compound & space group & theory & formation energy [eV/atom] & measured \\
\hline
KRh$_{5}$ZnP$_{2}$ & #123 & DFT-r2SCAN & -0.45 & - \\
CsAlI4 & I-42m & r2SCAN+rVV10 & -1.15 & - \\
Na$_{2}$PtSe$_{2}$ & #36 & vdW-DF-cx & -0.79 & - \\
LiGaSeS & P21/c & DFT-PBE & -0.94 & - \\
NaCuSnS3 & Cmcm & r2SCAN+rVV10 & -0.64 & - \\
PbNiO$_{3}$ & #148 & r2SCAN+U & -1.11 & - \\
KCrCl$_{3}$ & #55 & r2SCAN+U & -1.71 & KCrCl3 (phase not stated): formation enthalpy = -203.7 kcal/mol \\
Nb7S12 & Pm & DFT-PBE & -1.15 & - \\